The point defect Ag_{Rh} in intermetallic LaRhSn2 in R-3m (site fraction 1/8) was studied in MS1, where its electronic DOS in a window of about ±0.4 eV centered on the Fermi energy equals 0.478 states/eV per atom.

Within DFT (r2SCAN), the neutral point defect S_{Sn} in a sheet of HfSnSSe3 (relative to the pure elements, supercell of 24 atoms) is found to have a ΔEf of 2.46 eV.

A (110) film of intermetallic SrCa4Mg (thickness ≈ 8 Å, indices referred to the ordered cell, Cd substituted for the outermost Ca) was studied in DFT-PBEsol, where its electronic DOS in a window of about ±0.2 eV centered on the Fermi energy equals 0.890 states/eV per atom.

Within MS-B86bl, an intermetallic TiMnRuAl(110) slab in F-43m (d_slab = 8.4 Å) (remark: doubtful) is found to have an electronic DOS in a window of about ±0.2 eV centered on the Fermi energy of 0.625 states/eV per atom, a near-EF spin polarization of -33.83 % and a largest on-site spin moment of 3.675 μB.

Within DFT (LDA), the point defect W_{Sb} in Sb2Se2Te in R-3m (site fraction 1/14) is found to have a total spin magnetic moment of the cell of 2.937 μB and a largest on-site spin moment of 1.414 μB.

A (10-10) film of copper diselenide (roughly 10 Å in thickness, outermost Se sites occupied by S) was studied in hybrid DFT (HSE06), where its work function equals 5.54 eV.

Within rVV10, Ni substituting for Se (site 2 of 3) in ZrSe3 in P21/m (1 in 24) is found to have an electronic DOS in a window of about ±0.4 eV centered on the Fermi energy of 0.205 states/eV per atom.

Within DFT-PBEsol, a BaPtTeO6(11-20) slab in P312 (d_slab = 10.5 Å) (remark: doubtful: the cells may differ in a second way, such as a distortion that only some of them made, so their differences needn't come from the stated change) is found to have an EA of 4.95 eV.

Within hybrid DFT (HSE06), an intermetallic Sc3NiZn2(101) slab in P4/mmm (d_slab = 12.3 Å) (remark: doubtful: it includes the strain energy of another functional's geometry) is found to have a surface energy of 1.50 J/m².

The neutral point defect Al_{B} (site 2 of 2) in AlB4N5 in Imm2 (relative to the pure elements, supercell of 50 atoms) was studied in mBEEF (remark: doubtful: it includes the strain energy of another functional's geometry), where its ΔEf equals 1.06 eV.

an intermetallic Mg5TiIr6(001) slab in Immm (d_slab = 6.5 Å) was studied in r²SCAN+D3(BJ), where its electronic DOS in a window of about ±0.2 eV centered on the Fermi energy equals 0.725 states/eV per atom.

Zr3S5Te in P31m was studied in HISS, where its computed direct band gap equals 2.127 eV.

The (10-11) surface of Ir2Cu3 in R-3m (4.6 Å film) was studied in DFT (r2SCAN), where its electronic DOS in a window of about ±0.2 eV centered on the Fermi energy equals 1.006 states/eV per atom.

The (010) surface of barium molybdenum oxide Ba3MoO6 in C2/m (d_slab = 12.1 Å) was studied in HISS (remark: doubtful: the cells may differ in a second way, such as a distortion that only some of them made, so their differences needn't come from the stated change), where its ionization energy equals 5.98 eV.

Within TASK, a sheet of lead zinc telluride PbZnTe2 in P3m1 (2L) is found to have a conduction-band effective mass of 0.14 mₑ.

intermetallic Ru2NiCu in P4/mmm was studied in hybrid DFT (HSE06), where its computed bandgap energy equals 0.00 eV.

Ba2Sr4N3H3 in C2/m was studied in WC (remark: doubtful: it includes the strain energy of another functional's geometry), where its Ba2NH–Sr2NH mixing energy (P-3m1 endmembers as reference) equals 3.604 meV per atom.

Within hybrid DFT (HSE06), an intermetallic MgNi5(100) slab in Cmmm (d_slab = 10.7 Å) (remark: doubtful: the run may have ended in a false, metastable or unconverged electronic or spin state) is found to have a magnetic moment of 0.65 μB per atom.

Cd4ZnSTe2Se2 in C2 was studied in DFT-PBEsol, where its conduction-band effective mass equals 0.06 mₑ.

Pb6Se5Te in P-3m1 was studied in DFT (r2SCAN), where its a equals 4.414 angstrom and its lattice parameter c equals 21.60 angstrom.

The point defect Sn_{Sb} (site 2 of 5) in BiSb5S2Te7 in P1 (site fraction 1/10) was studied in SevenNet-0+D3(BJ) (machine-learned potential), where its substitution energy E_sub equals -0.38 eV.

an intermetallic RhCu3Al6(11-20) slab in P3m1 (d_slab = 4.1 Å) was studied in hybrid DFT (HSE06), where its computed bandgap energy equals 0.00 eV.

Within BLYP, the point defect Pt_{Mn} in magnesium manganite in Fddd (site fraction 1/8) is found to have a computed maximum bandgap in the neighbourhood of the Fermi energy of 0.356 eV and a computed E_gap (HOMO-LUMO) of 0.356 eV.

Within hybrid DFT (HSE06), an intermetallic Hf4RuRh3(100) slab in I4/mmm (d_slab = 4.5 Å) is found to have a computed bandgap energy of 0.00 eV.